Calculated properties

Valence-band holes in MgInGaTe₄ in No. 82 was studied in HSE06+SOC, where its Seebeck coefficient at 900 K and a carrier concentration of 1e+18 cm⁻³ equals 641 μV K⁻¹, its Seebeck coefficient at 900 K and a carrier concentration of 1e+19 cm⁻³ equals 443 μV K⁻¹, its Seebeck coefficient at 900 K and a carrier concentration of 1e+20 cm⁻³ equals 252 μV K⁻¹ and its Seebeck coefficient at 900 K and a carrier concentration of 1e+21 cm⁻³ equals 100 μV K⁻¹.